formula & symmetry & method & remark & result & lab value \\
\hline
orthorhombic Co1 Ge2 Mn5 & Amm2, #38 & r2SCAN & - & highest magnetic moment on any atom 3.69 μB; μ_0M_s 1.30 T; absolute value of the spin polarization at E$_F$ 9 %; energy of the lowest non-ferromagnetic order relative to the ferromagnetic state -67 meV per magnetic atom & - \\
Rh2O3(II)-type Fe$_2$O$_3$ & - & r2SCAN & - & highest magnetic moment on any atom 3.72 μB; μ_0M_s 0.00 T; energy of the lowest non-ferromagnetic order relative to the ferromagnetic state -346 meV per magnetic atom & Fe2O3 (hematite, R-3c): ordered moment 4.9 μB (for Fe, bulk); Fe2O3 (γ): saturation magnetisation 0.524 T (298 K) \\
triclinic Ir1 O5 W1 & P$\bar{1}$, #2 & r2SCAN+rVV10 & the magnetic order is undecided & highest magnetic moment on any atom 0.20 μB; μ_0M_s 0.01 T; absolute value of the spin polarization at E$_F$ 11 %; energy of the lowest non-ferromagnetic order relative to the ferromagnetic state 1 meV per magnetic atom & - \\
NaCrP2S6 & P21/c & r2SCAN & - & highest magnetic moment on any atom 2.70 μB; μ_0M_s 0.00 T; energy of the lowest non-ferromagnetic order relative to the ferromagnetic state -20 meV per magnetic atom & - \\
Co3Zn4 & R-3m & r2SCAN & the magnetic order is undecided & highest magnetic moment on any atom 1.89 μB; μ_0M_s 0.70 T; absolute value of the spin polarization at E$_F$ 51 %; energy of the lowest non-ferromagnetic order relative to the ferromagnetic state 3 meV per magnetic atom & - \\
monoclinic Cu1 O4 Sc2 & P2$_1$/c, #14 & r2SCAN & - & highest magnetic moment on any atom 0.65 μB; μ_0M_s 0.00 T; energy of the lowest non-ferromagnetic order relative to the ferromagnetic state -4 meV per magnetic atom & - \\
trigonal Al2 Fe3 Mg1 & P$\bar{3}$m1, #164 & r2SCAN & - & highest magnetic moment on any atom 2.81 μB; μ_0M_s 1.01 T; absolute value of the spin polarization at E$_F$ 41 %; energy of the lowest non-ferromagnetic order relative to the ferromagnetic state 4 meV per magnetic atom & - \\
tetragonal Al3 Fe1 Mn1 Si1 & P4$_2$/mnm, #136 & r2SCAN & - & highest magnetic moment on any atom 1.13 μB; μ_0M_s 0.00 T; absolute value of the spin polarization at E$_F$ 100 % & - \\